Calculated properties

amorphous Si2N2O surface terminated with 1.7 NH2, 3.4 OH and 3.4 NH groups per nm², reaction O-[C3H9Si]* + MoCl5 → O-MoCl4* + [C3H9Si]Cl at a full inhibitor layer of (dimethylamino)trimethylsilane (bound by SiMe3(NMe2) + H* → SiC3H9* + C2H7N; 2.5 per nm²), 1.18 nm² cell | HSE06-D3(BJ)//r²SCAN+rVV10 (remark: not checked against measurements; its edge-sharing tetrahedra may be unusually reactive; one patch of a glass that a learned potential made; the slab has a lower form) | ΔE_r for non-interacting reactants going to non-interacting products: -0.37 eV
pseudomorphic Hf on clean TiN(100) | RPBE (remark: the same calculation in r2SCAN+rVV10 missed its lab check on wetting) | ΔE_f (ML 1) per atom vs. unstrained bulk metal, negative for wetting: 0.40 eV | ΔE per atom for adding monolayer 2 from unstrained bulk metal: 0.05 eV | ΔE per atom for adding monolayer 3 from unstrained bulk metal: 0.12 eV | Δγ = (E_ML/sub − E_sub − N E_bulk)/A: 0.72 J m⁻² | E_b(1 ML) = (E_slab + N E_atom − E_ML/slab)/N: 5.49 eV
CH3C(CH2)N* → CH3C(CH)N* + H* on W(110) | harmonic transition-state theory on RPBE//rev-vdW-DF2 | decadic logarithm of the forward rate coefficient in s⁻¹ at 200 °C: 10.2 | decadic logarithm of the forward rate coefficient in s⁻¹ at 300 °C: 10.7 | decadic logarithm of the forward rate coefficient in s⁻¹ at 400 °C: 11.1 | base-10 logarithm of the per-site reverse rate constant in s⁻¹ at 300 °C and unit coverages: 5.0
ordered Hf0.5Zr0.5O2 in Cmmm, W_Zr | HSE06 hybrid DFT | emission linewidth at 300 K for hole capture by the +1 charge state: 0.74 eV
reaction of Si(OH)(NH2)2(NHSiH3) with H2SO4 in aqueous solution to form SiH3(NH2) and Si(OH)(NH2)2(OS(O)2(OH)), undissociated molecules at 1 mol/L in pure water, no explicit solvent | ωB97M-V/C-PCM//B3LYP-D4 (remark: checked against only a few measurements) | free energy of reaction ΔG_r (T = 25 °C): -93.9 kJ mol⁻¹
a-InGaO (In:Ga = 1:5), Ga atom (neighbours O at 1.82, 1.88, 1.90, 1.91 and 2.34 Å; nearest metal Ga at 2.77 Å; 4.6 Å from the defect) at an O vacancy (charge +1; the missing O was bonded to 3 Ga; nearest metals Ga at 1.8 Å, Ga at 1.8 Å, Ga at 2.1 Å, Ga at 3.6 Å and Ga at 3.7 Å) | LAK on r²SCAN geometries (remark: not checked against measurements; a learned potential made the glass; the isotropic part lacks core polarization; this form is never the stable one in HSE06) | ⁶⁹Ga Fermi-contact hyperfine constant: 108 MHz | gallium-69 principal hyperfine value of least magnitude: 106 MHz | principal ⁶⁹Ga HFCC (middle in magnitude): 106 MHz | principal ⁶⁹Ga HFCC (largest in magnitude): 114 MHz
clean (0001) facet of Ru, reaction Ti(NMe2)4 → Ti(NMe2)3* + NMe2* (Ti(NMe2)4 = tetrakis(dimethylamido)titanium) at a full inhibitor layer of bis(dimethylamino)dimethylsilane (bound by SiMe2(NMe2)2 → SiC6H17N2* + ½ H2; 1.9 per nm²), 1.57 nm² cell, gas at 10 Pa | transition-state theory on optB88-vdW//r²SCAN+rVV10 (remark: not checked against measurements; a structure isn't fully relaxed; from a constrained structure, not a true saddle; the final products' energy is unknown; the inhibitors move aside, over an unknown barrier; with estimated vibrations) | log10(r_net / s⁻¹) per site at 150 °C, competing reactions neglected: -28.9 | log10(r_net / s⁻¹) per site at 250 °C, competing reactions neglected: -24.7 | log10(r_net / s⁻¹) per site at 350 °C, competing reactions neglected: -21.8
gaseous SiH(NsBu2), name: (di-sec-butylamido)hydridosilicon | ωB97M-V//ωB97X-D3(BJ) | Si 3p character of the vertically ionized orbital: 52 % | Si 3s character of the vertically ionized orbital: 27 % | H 1s character of the vertically ionized orbital: 14 % | RMS radius of the vertically ionized orbital: 1.7 Å
clean (111) facet of Cu, reaction Hf(NMe2)4 → C8H23HfN4* + H* (by C-H scission; Hf(NMe2)4 = tetrakis(dimethylamido)hafnium) at a full inhibitor layer of ethanol (bound by EtOH → C2H5O* + ½ H2; 4.7 per nm²), less one molecule per cell,, 1.48 nm² cell | rev-vdW-DF2//r²SCAN+rVV10 (remark: not checked against measurements; from a constrained structure, not a true saddle; the inhibitors move aside, over an unknown barrier) | apparent barrier (transition state vs. separated reactants): 0.56 eV | activation barrier from the adsorbed state: 1.14 eV
OAc⁻ formation via Rh atom loss upon electron attachment to gas-phase Rh(OAc) | PBE0-D3(BJ)//ωB97X-D3(BJ) (remark: not checked against measurements; a ground state's spin is unsure; an atom's spin-orbit lowering may be too small) | E_th (thermochemical, 0 K): 0.36 eV
amorphous In-Zn oxide (In:Zn = 5:1), O atom (bonded to 2 In and 2 Zn; to 3 In and 1 Zn without the defect; 3.31 Å from the defect) at an O vacancy holding one H (charge +1; as H on metal; the missing O was bonded to 4 In and 1 Zn; nearest metals Zn at 1.9 Å, In at 2.4 Å, In at 2.6 Å, In at 2.8 Å and In at 2.8 Å) | LAK on r²SCAN geometries (remark: such values missed their lab check; a learned potential made the glass) | ¹⁷O quadrupole coupling C_Q (eQV_zz/h): -2.01 MHz
asymmetric 90° (1 0 0)/(0 1 0) bicrystal boundary in NiSi (MnP prototype) | PBEsol + Landauer transport (remark: the same calculation in r2SCAN missed its lab check on pure metals' clean boundaries) | RA: 1.86 fΩ m² | average electron reflection coefficient, incident from the (1 0 0) grain: 55.2 % | average electron reflection coefficient, incident from the (0 1 0) grain: 50.4 % | ballistic Landauer conductance per unit area: 0.2833 ×10¹⁵ S/m²
hydrogen interstitial (H_i) in amorphous In-Zn oxide with In:Zn = 1:3, 153-atom sample no. 4, Fermi level at the conduction band minimum, against ½H2 | DD-PBE0 (remark: a learned potential made the glass; the activation energy is too high, to judge by measurements; the highest saddle's energy is only estimated) | E_form,min + E_mig (long-range), charge +1: 0.52 eV
tantalum(V) nitride (Ta3N5) in Cmcm, W_i, with the pure elements as reservoirs | r²SCAN with HSE06 band edges (remark: a lower state may be missing; an unsure finite-size correction; not checked against measurements) | defect formation energy at mid-gap: -0.20 eV | favoured charge state with the Fermi energy at the middle of the band gap: 6 e
acetic acid adsorbed on bare monoclinic HfO2(001), coverage 0.95 per nm², reacted: split into C2H3O (on Hf and O) and OH (on Hf), 1 C-O bond opened | r²SCAN+rVV10 (remark: the surface is metastable, as it has a lower form; other products may be lower) | energy of reactive adsorption from the gas phase, negative for exothermic adsorption: -3.71 eV
amorphous Si3N4 with 4.3 NH2 and 4.3 NH per nm², carrying the product of N-H* + Ru(EtCp)(dmpd) → N-Ru(EtCp)* + Hdmpd, reaction Ru(EtCp)* + H2 → RuH(EtCp)* + H* (with that H on an atom that held the fragment), 1.16 nm² cell | HSE06-D3(BJ)//r²SCAN+rVV10 (remark: not checked against measurements; its edge-sharing tetrahedra may be unusually reactive; one patch of a glass that a learned potential made; the precursor's own reaction is doubtful; the reference surface relaxed to a lower form; the slab has a lower form) | reaction energy from the separated reactants to the adsorbed products: -0.44 eV
CF* → C* + F* on Rh(211) | r²SCAN+rVV10//rev-vdW-DF2 (remark: not checked against measurements; the slab's lower magnetic state isn't used) | reaction energy E_rxn, non-interacting separate adsorbates: -0.81 eV
gas-phase dissociative ionization e⁻ + Al(C5Me5)Me2 → Al(C5Me5)Me + CH3⁺ + 2 e⁻ | B2GP-PLYP-D3(BJ)//ωB97X-D3(BJ) (remark: not checked against measurements) | E_th (thermochemical, 0 K): 12.99 eV
non-polar Pbcn-phase HfO2:Si (3.12% cation-site substitution) with uncompensated vacancies on 3.12% of the O sites, stress-free, one quasi-random Hf31SiO62 cell | r²SCAN+rVV10 | volume/cation: 36.03 Å3
the gas-phase reaction AlMeCl2(PMe3) → AlMeCl2 + PMe3 | a collision-limit estimate on PBE0-D3(BJ) (remark: not checked against measurements) | log10 of the upper limit to the high-pressure-limit rate constant (s⁻¹) at 200 °C: 3.1 | log10 of the upper limit to the high-pressure-limit rate constant (s⁻¹) at 300 °C: 5.7 | log10 of the upper limit to the high-pressure-limit rate constant (s⁻¹) at 400 °C: 7.6
wurtzite GaN with Li on 12.5% of the cation sites and Nb on 12.5% of the cation sites, stress-free, one quasi-random Ga36Li6Nb6N48 cell | DFT-LDA (remark: not checked against measurements) | unit-cell edge length a: 3.220 Å | unit-cell parameter c: 5.046 Å
initially bare wurtzite ZnO(10-10) after replacing 3.0 O per nm² by 2 Cl apiece, 1.34 nm² cell | r²SCAN+rVV10 (remark: a rebuilt layer, which a real surface needn't reach) | Bader charge before modification (mean), lifted surface Zn bonded to 2 added Cl: 1.24 e | post-modification mean Bader charge, lifted surface Zn bonded to 2 added Cl: 1.24 e
O-site F dopant in a-InGaZnO4 (3 K/ps quench), charge -1, as a fluoride ion, with two electrons trapped near it, with F bonded to Ga at 1.96 Å, Ga at 2.26 Å, Ga at 2.28 Å | r2SCAN meta-GGA (remark: a learned potential made the glass; in a larger cell the conduction band may take its electrons) | harmonic frequency of the defect's highest localized mode with the host clamped: 366 1/cm | Bader effective charge of that F: -0.81 e
a-SiO2 (4.1 OH/nm²), band of the rock of CH3 bonded to N (mixed with the rock of CH3 bonded to C; the higher in wavenumber of 2 such; 2 modes per cell) at the reacting site after the step O-H* + O-Hf(NEtMe)3* → (O)2Hf(NEtMe)2* + HNEtMe (earlier: Hf(NEtMe)4 binds at O-H and loses NEtMe as HNEtMe), 1.5 nm² cell | rev-vdW-DF2 (remark: not checked against measurements; one small patch, and a learned potential made the glass; the product may have lower forms) | absolute IR intensity A per cell (E-field perpendicular to the surface): 26 km/mol